crystal  case  theory  remark  result
H at an interstitial site in amorphous In-Si-Zn oxide (In:Si:Zn = 3:1:2 at. ratio)  145-atom sample no. 6, Fermi level at the conduction band minimum, against ½H2  DD-PBE0  a learned potential made the glass; not checked against measurements; includes a lasting rearrangement of the glass  energy of formation at the most favourable site as a hydroxyl group with two neighbouring trapped electrons (charge -1) -0.72 eV
H_i in a-InGaSnZnO (In:Ga:Sn:Zn = 2:1:1:2)  mean over samples, Fermi level at the conduction band minimum, against ½H2  HSE06 (relaxed in HSE06)  a learned potential made the glass; not checked against measurements  E_form (q = +1, most stable site) -1.20 eV; energy of formation at the most favourable site (charge -1, only the hydride included at -1) 0.94 eV
interstitial H in non-crystalline Sn-Zn oxide of metal ratio Sn:Zn = 1:2  154-atom sample no. 5, Fermi level at the conduction band minimum, against ½H2  HISS  a learned potential made the glass; not checked against measurements; includes a lasting rearrangement of the glass  energy of formation at the most favourable site as a hydroxyl group with two neighbouring trapped electrons (charge -1) -1.18 eV
interstitial H in amorphous InGaZnO4 of low density (5.24 g/cm³)  168-atom sample no. 7, Fermi level at the conduction band minimum, against ½H2  HSE06 (relaxed in HSE06)  a learned potential made the glass; not checked against measurements  E_form (q = +1, most stable site) -1.04 eV; energy of formation at the most favourable site (charge -1, only the hydride included at -1) 0.12 eV
V_O defect in amorphous Ga-Zn oxide, Ga/Zn = 1/1  162-atom sample no. 5, Fermi level at the conduction band minimum, against ½O2  DD-PBE0  a learned potential made the glass; not checked against measurements  E_form (q = +2, most stable site) 4.44 eV
H at an interstitial site in amorphous In-Ga-Sn oxide (In:Ga:Sn = 4:1:1 at. ratio)  155-atom sample no. 4, Fermi level at the conduction band minimum, against ½H2  DD-PBE0  a learned potential made the glass; not checked against measurements; includes a lasting rearrangement of the glass  energy of formation at the most favourable site as a hydroxyl group with two neighbouring trapped electrons (charge -1) 0.21 eV
interstitial H in amorphous In2O3 (in cells of 150 atoms)  150-atom sample no. 2, Fermi level at the conduction band minimum, against ½H2  r2SCAN  a learned potential made the glass; not checked against measurements  E_form (q = +1, most stable site) -1.94 eV; energy of formation at the most favourable site (charge -1, only the hydride included at -1) 1.27 eV
an O vacancy in amorphous In-Ga-Zn oxide (In:Ga:Zn = 3:1:1)  168-atom sample no. 7, Fermi level at the conduction band minimum, against ½O2  HSE06 (relaxed in HSE06)  a learned potential made the glass; not checked against measurements  E_form (q = +2, most stable site) 1.37 eV